r2SCAN+rVV10 run on Y3SbTe2 [Immm, No. 71] finished: V/N = 29.2 Å³/atom